DFT results

Task: estimate the MACE-MPA-0 (machine-learned potential) result for ZnCs4PAs (R3m) (remark: without LO-TO splitting).
Answer: top optical phonon 381 cm⁻¹

Task: estimate the PBE result for Ru8SiGe3 (P-6m2) (on the lattice of Co8SiGe3).
Answer: mean distance to the nearest neighbour 2.354 Å and mean distance from the Ru site to its first shell of neighbours 2.553 Å

Q: What does PBE give for epsilon-cobalt monosilicide?
A: The volume is 11.0 Å³ per atom.

Q: What does PBEsol give for CrTiHf2N4 (P2/m)?
A: The density of states within about 0.2 eV of the Fermi level is 0.408 states/eV per atom, the spin polarisation near the Fermi level is -15.29 % and the largest spin moment on one atom is 1.453 μB.

Q: What does PET-OMat-S (machine-learned potential) give for NiRuSi3 (I4mm) (remark: without LO-TO splitting)?
A: The top optical phonon is 417 cm⁻¹.

Task: estimate the PBE result for CrMo2Hf (P2/m).
Answer: volume 16.1 Å³ per atom

Q: What does PBE+D3(BJ) give for Cu2CsBr3 (Cmcm) (-0.5% uniaxial strain along [010])?
A: The hole mass (harmonic mean over directions) is 1.913 m_e.

Task: estimate the PET-OMat-S (machine-learned potential) result for Sr2InSbS6 (Pmm2).
Answer: lowest optical phonon at the zone centre (negative if imaginary) 34.85 cm⁻¹

Task: estimate the GFN1-xTB (tight binding) result for W4S5Se3 (Pm) (-1% biaxial strain in the (001) plane) (remark: doubtful).
Answer: mean electron mass 0.76 electron masses

Task: estimate the PBEsol result for SnZr3 (Fm-3m) (remark: without LO-TO splitting).
Answer: top optical phonon 184 cm⁻¹

Q: What does PBE give for L10 NiFe (P4/mmm) (-0.8% uniaxial strain along [001])?
A: The density of states within about 0.2 eV of the Fermi level is 0.637 states/eV per atom, the mean Fermi velocity is 4.685 10⁵ m/s, the spin polarisation near the Fermi level is -46.91 %, the largest spin moment on one atom is 2.642 μB, the energy relative to the unstrained cell is 0.502 meV/atom and the uniaxial stress, positive in tension is -1.491 GPa.
Experimentally, unstrained Fe0.5Ni0.5 (alloy, Fm-3m) has an ordered moment of 2.6 μB (for Fe, neutron diffraction and magnetometry).

Q: What does LDA give for In3GaSe2S2 (R3m) (-1% biaxial strain in the (0001) plane)?
A: The calculated smallest direct gap is 0.623 eV.